Simulation summary

- Sr3CuPtO6 (C2/c), Cr substituting for Pt, 1 in 4: GGA-PBEsol (remark: not the ground state) substitution energy -3.50 eV
- Al$_5$AsPSb$_3$ (Imm2), (010) face, 4.2 Å film: HSE calculated smallest direct gap 1.746 eV
- Bi$_3$In$_3$SSe$_7$ (R3m): GGA-PBEsol density of states within about 0.4 eV of the Fermi level 0.247 states/eV per atom, energy of mixing from In3Bi3Se8 and In3Bi3S8 in the R-3m structure 1.792 meV/atom
- CCa$_2$Co (I$\bar{4}$2d), Ti$_{Ca}$ center, 1 in 12: r2SCAN+SOC density of states within about 0.4 eV of the Fermi level 0.601 states/eV per atom
- SrZn (Pnma), neutral C$_{i}$ center, 32-atom cell, Sr-rich: PET-OMAD-S (machine-learned potential) formation energy 1.73 eV
- AsIRa$_2$ (R$\bar{3}$m), (11$\bar{2}$0) face, 9.8 Å film: HISS ionization potential 3.39 eV
- AlCLu (P2$_1$/m): SG4 calculated band gap 0.00 eV
- BaPd2InGe (P4/nmm): GGA-PBEsol volume 21.9 Å³ per atom
- Ca$_5$MgZn$_2$ (Fmmm), neutral Zn$_{i}$ center, 32-atom cell: rev-vdW-DF2 density of states within about 0.4 eV of the Fermi level 0.940 states/eV per atom
- CoV$_{10}$ (C2/m): SevenNet-l3i5 (machine-learned potential) formation energy -0.05 eV per atom
- orthorhombic perovskite KNbO$_3$, Sn$_{Nb}$ center, 1 in 8: MS0 (remark: doubtful: the moment doesn't fit the electron count, so bands are partly filled on this k-mesh) net spin moment of the cell 0.556 μB, largest spin moment on one atom 0.040 μB
- CuF$_5$Hg (P$\bar{1}$), neutral V$_{F}$ center (next to 2 Cu), 28-atom cell: r²SCAN net spin moment of the cell 1 μB, largest spin moment on one atom 1.075 μB
- C$_4$MoTi$_2$Zr (R3m), Lu$_{Zr}$ center, 1 in 4: AM05 density of states within about 0.4 eV of the Fermi level 0.281 states/eV per atom
- Nb4Pd3Pt9 (Cm): optB88-vdW (remark: doubtful: it includes the strain energy of another functional's geometry) formation energy -0.63 eV per atom
- Cu$_2$ZnZr (Fm$\bar{3}$m), (110) face, 6.5 Å film: r²SCAN work function 4.02 eV
- AlCoS$_7$Y$_3$ (P6$_3$): r²SCAN largest spin moment on one atom 1.058 μB
- NbPt$_2$ (I4/mmm), (110) face, 7.2 Å film: GGA-PBEsol work function 4.85 eV
- chalcopyrite AgGaTe$_2$, Ni$_{Ag}$ center, 1 in 8: DFT-LDA net spin moment of the cell 1 μB, largest spin moment on one atom 0.647 μB
- Rh (Fm-3m), (001) surface, 17.0 Å film: GGA-PBEsol density of states within about 0.2 eV of the Fermi level 1.403 states/eV per atom
- Al$_4$HfTi (F$\bar{4}$3m), Pb$_{Al}$ center, 1 in 32: GGA-PBEsol (remark: doubtful) substitution energy 2.32 eV
- Co$_3$Fe$_3$NiPt (C2/m): HSE (remark: doubtful: it relaxed to a cell whose proportions differ from the given one's by over 8%) density of states within about 0.4 eV of the Fermi level 0.257 states/eV per atom, spin polarisation near the Fermi level -23.74 %, shear modulus (Hill average) 55.42 GPa, Young's modulus (Hill average) 148.6 GPa, largest spin moment on one atom 3.431 μB, Poisson's ratio (Hill average) 0.341
- AuNb$_6$Rh (Pm$\bar{3}$), vanadium atom occupying a niobium lattice site, 1 in 24: PET-OMat-S (machine-learned potential) substitution energy 0.23 eV
- Mo$_4$Nb (I4/m), (101) face, 8.6 Å film: MACE-MPA-0 (machine-learned potential) surface energy 3.06 J/m²
- In$_2$SSe, ultrathin sheet: HISS electron affinity 4.14 eV